Computed values

At the r2SCAN+rVV10 level, H interstitial inside the layer of free-standing monolayer 1T-PtS$_2$ (remark: the same atoms are lower as another defect; not checked against measurements) shows a binding energy of the free neutral atom to the sheet (positive if bound) of -0.56 eV. According to PBEsol ΔSCF on r2SCAN+rVV10 geometries, a C atom (bonded to 3 H and In; one of 3 alike) of intact adsorbed InMe3 on bare anatase TiO2(101) (coverage 0.86 per nm²) (remark: its lab check passed, but had no case like this) has a C 1s core-level binding energy (CLBE, from the surface's pre-adsorption vacuum level, aligned to one measured peak) of 288.39 eV. According to harmonic transition-state theory on rev-vdW-DF2, the reaction CH3OH* → CH3O* + H* on Rh(111) precovered with 1.3 hfac per nm² (1.57 nm² cell, hfac: hexafluoroacetylacetonate) (remark: this method missed its lab check on clean surfaces' barriers; the barrier may be too high, as the path starts above the reactants' lowest state) has a 200 °C forward rate constant, log10(k/s⁻¹) of 2.3, a 300 °C forward rate constant, log10(k/s⁻¹) of 4.3, a 400 °C forward rate constant, log10(k/s⁻¹) of 5.7 and a log10 of the reverse reaction rate per site in s⁻¹ at unit coverages and 300 °C of 4.4. At the binary-encounter-Bethe (BEB) theory on G0W0 levels//ωB97X-D3(BJ) level, gaseous AsH2(OMe) (name: methoxyarsine) (remark: this method missed its lab check) shows a peak electron-impact TICS of 9.45 Å². At the ωB97M-V//ωB97X-D3(BJ) level, the gas-phase protolysis SiH(N(CH3)2)3 + N2H4 → SiH(N(CH3)2)2(NHNH2) + HN(CH3)2 shows a Δ$_r$H(298 K) of 3.1 kJ mol⁻¹, a ΔG of reaction at 100 °C and 1 bar of -3.0 kJ mol⁻¹, a ΔG of reaction at 200 °C and 1 bar of -4.9 kJ mol⁻¹, a ΔG of reaction at 300 °C and 1 bar of -6.8 kJ mol⁻¹ and a ΔG of reaction at 400 °C and 1 bar of -8.8 kJ mol⁻¹. At the r2SCAN ΔSCF on r2SCAN+rVV10 geometries level, a surface Si atom (bonded to 4 Ni and Si, and to N of the adsorbate; level with the adsorbate-free surface's top heavy atom) beside intact adsorbed tBuNH2 on clean NiSi(010) surface (indexed in Pnma with b as the shortest axis) (surface concentration Γ = 0.89 nm⁻²) (remark: its lab check passed, but had no case like this; the thin slab distorts; the surface is metastable, as it has a lower form) shows a Si 2p3/2 core-level binding energy relative to E$_F$ (calibrated against one experimental peak) of 99.85 eV, a binding energy offset of the silicon 2p3/2 photoemission peak from the substrate's own peak of 0.28 eV, an initial-state contribution to the Si 2p3/2 core-level shift relative to the substrate peak of 0.17 eV and a Si 2p3/2 XPS shift due to final-state effects, measured from the substrate's own peak of 0.11 eV. According to PBE0-D3(BJ)/SMD//B3LYP-D4, HF$_2$⁻ attack on an In(OH)F(H$_2$O)-OIn(OH)$_2$(H$_2$O) cluster representing In$_2$O$_3$ with In–O bond rupture in aqueous medium (microsolvated by 3 extra waters, 1 mol/L etchant, metal binds the entering ligand first) (remark: this method missed its lab check; the metal has fewer neighbors than in many solids, so may react far more easily than its film; the metal may hold too few waters; ωB97M-V's barriers on metals are below measured ones; forms with a further bridge, which can be much lower, were left out) has a log10 k (Eyring, per bond, k in s⁻¹, 25 °C, 1 M etchant) of 4.9. At the DFT-HSE06 level, a vacancy on the Te sublattice in zinc-blende cadmium(II) telluride (energetically preferred configuration in each charge state) (remark: not checked against measurements) shows a principal value of the isotropic elastic dipole tensor, P, for q = +2 and E$_F$ = E$_{VBM}$ (positive = expansive) of 9.4 eV.